LaPt$_{4}$Zn [P-6m2, hexagonal] by PET-MAD-S 1.6 (machine-learned potential) -> lowest optical phonon at the zone centre (negative if imaginary) 41.02 cm⁻¹
Ga$_{4}$NAs$_{2}$Sb [I-42m, tetragonal], at 0.5 GPa by DFT (r2SCAN) -> lowest optical phonon at the zone centre (negative if imaginary) 84.97 cm⁻¹
PdPtNi$_{2}$ [P4/mmm, tetragonal], on the lattice of FePtNi2 by DFT (r2SCAN) -> lowest optical phonon at the zone centre (negative if imaginary) 129.0 cm⁻¹
rhombohedral graphite (carbon) [R-3m, rhombohedral], at 3 GPa by optPBE-vdW -> lowest optical phonon at the zone centre (negative if imaginary) 849.1 cm⁻¹
KAgCaSeS [P-1] by PET-MAD-S 1.6 (machine-learned potential) -> lowest optical phonon at the zone centre (negative if imaginary) 37.54 cm⁻¹
Ca$_{3}$CuAg$_{2}$ [P4/mmm, tetragonal] by PET-MAD-S 1.6 (machine-learned potential) -> lowest optical phonon at the zone centre (negative if imaginary) 61.25 cm⁻¹
TaBiO$_{5}$ [P4/n, tetragonal] by r2SCAN+D3(BJ) -> lowest optical phonon at the zone centre (negative if imaginary) 32.71 cm⁻¹
Sr$_{3}$NbSn$_{2}$O$_{9}$ [P-3m1, trigonal] by DFT (PBEsol) -> lowest optical phonon at the zone centre (negative if imaginary) -133.4 cm⁻¹
LiTaOsSi [F-43m, cubic] by PET-OMat-S+D3(BJ) (machine-learned potential) -> lowest optical phonon at the zone centre (negative if imaginary) 201.1 cm⁻¹
AuAl [Pnma] by HISS (remark: doubtful: it relaxed to a cell whose proportions differ from the given one's by over 8%) -> lowest optical phonon at the zone centre (negative if imaginary) 39.93 cm⁻¹
HfTaWMo [Cmm2, orthorhombic] by DFT (PBEsol) -> lowest optical phonon at the zone centre (negative if imaginary) 75.85 cm⁻¹, electron-phonon coupling constant λ 0.703, electrons' mean free path at 300 K 5.009 nm
SrAs3 [C2/m], on the lattice of BaAs3 by DFT (r2SCAN) -> lowest optical phonon at the zone centre (negative if imaginary) 46.55 cm⁻¹
Rb$_{2}$NaZnF$_{6}$ [Fm-3m, cubic] by PET-MAD-S 1.6 (machine-learned potential) -> lowest optical phonon at the zone centre (negative if imaginary) 90.34 cm⁻¹
SrBa3S4 [Cmmm] by MACE-MPA-0 (machine-learned potential) -> lowest optical phonon at the zone centre (negative if imaginary) 67.01 cm⁻¹
PtS (platinum(II) sulfide) [P4$_{2}$/mmc, tetragonal], -3% biaxial strain in the (100) plane by GFN1-xTB (tight binding) -> lowest optical phonon at the zone centre (negative if imaginary) 75.96 cm⁻¹
magnesium aluminate spinel by r2SCAN+D3(BJ) -> lowest optical phonon at the zone centre (negative if imaginary) 266.3 cm⁻¹, mean electronic relative permittivity 2.897, long-wavelength refractive index (mean over directions) 1.702, birefringence (extraordinary less ordinary index) 0.000; vs measured: electronic permittivity 2.96 (square of refractive index), refractive index 1.715 (spinel, typical value, natural gem)
IrLiSe₂ [P3̄m1] by MACE-MPA-0 (machine-learned potential) -> lowest optical phonon at the zone centre (negative if imaginary) 136.9 cm⁻¹
VPbO$_{2}$ [R-3m, rhombohedral], +2% uniaxial strain along [1-100] by DFT (PBEsol) -> lowest optical phonon at the zone centre (negative if imaginary) 31.51 cm⁻¹
Ta2W2MoN5 [P3m1] by PET-OMat-S (machine-learned potential) -> lowest optical phonon at the zone centre (negative if imaginary) 58.92 cm⁻¹
Ga$_{2}$CS [I-42d, tetragonal], -2.4% biaxial strain in the (100) plane by DFT (r2SCAN) -> lowest optical phonon at the zone centre (negative if imaginary) 117.2 cm⁻¹, mean electronic relative permittivity 7.213, long-wavelength refractive index (mean over directions) 2.686
orthorhombic lanthanum gallate [Pnma, orthorhombic], -1.5% biaxial strain in the (001) plane by DFT (PBEsol) -> lowest optical phonon at the zone centre (negative if imaginary) 56.26 cm⁻¹, mean electronic relative permittivity 5.085, long-wavelength refractive index (mean over directions) 2.255
CdMg$_{3}$ZnS$_{2}$Te$_{3}$ [Cm, monoclinic], -0.8% biaxial strain in the (001) plane by DFT (r2SCAN) -> lowest optical phonon at the zone centre (negative if imaginary) 45.22 cm⁻¹, mean electronic relative permittivity 5.419, long-wavelength refractive index (mean over directions) 2.328
WIr2In [P4/mmm] by PET-MAD-S 1.6 (machine-learned potential) -> lowest optical phonon at the zone centre (negative if imaginary) 92.70 cm⁻¹
Ga$_{2}$AlTe$_{3}$ [C2/m, monoclinic], -2.4% uniaxial strain along [010] by rVV10 -> lowest optical phonon at the zone centre (negative if imaginary) 39.23 cm⁻¹
Pb$_{2}$MgSnSe$_{4}$ [P2/m, monoclinic] by PET-OMAD-S (machine-learned potential) -> lowest optical phonon at the zone centre (negative if imaginary) 37.25 cm⁻¹
MgLu2O4 [Imma] by PET-OMAD-S (machine-learned potential) -> lowest optical phonon at the zone centre (negative if imaginary) -38.37 cm⁻¹
LiCaP [P-6m2, hexagonal] by PET-OMat-S (machine-learned potential) -> lowest optical phonon at the zone centre (negative if imaginary) 116.7 cm⁻¹, mean lattice thermal conductivity at 300 K 2.799 W/(m K), lattice thermal conductivity across the c axis at 300 K 2.227 W/(m K), lattice thermal conductivity along the c axis at 300 K 3.942 W/(m K), mean lattice thermal conductivity at 300 K with a single isotope of each element 2.821 W/(m K)
SiC (silicon carbide) [C2/m, monoclinic] by DFT (r2SCAN) -> lowest optical phonon at the zone centre (negative if imaginary) 229.9 cm⁻¹
CaAlAsO [P6$_{3}$mc, hexagonal] by DFT (r2SCAN) -> lowest optical phonon at the zone centre (negative if imaginary) 77.32 cm⁻¹, mean electronic relative permittivity 5.792, long-wavelength refractive index (mean over directions) 2.407
Sr$_{2}$CdBiSb [Cmc2$_{1}$, orthorhombic] by PET-OMat-S (machine-learned potential) -> lowest optical phonon at the zone centre (negative if imaginary) 41.97 cm⁻¹
TaMoCo$_{6}$ [P4/mmm, tetragonal] by DFT (PBEsol) -> lowest optical phonon at the zone centre (negative if imaginary) 137.1 cm⁻¹, resistivity from phonons at 300 K (in the basal plane) 13.66 μΩ cm, resistivity from phonons at 300 K (along c) 15.50 μΩ cm, electron-phonon coupling constant λ 0.200, electrons' mean free path at 300 K 8.369 nm
LaCu$_{2}$Al$_{3}$ [P6/mmm, hexagonal] by hybrid DFT (HSE06) -> lowest optical phonon at the zone centre (negative if imaginary) 114.1 cm⁻¹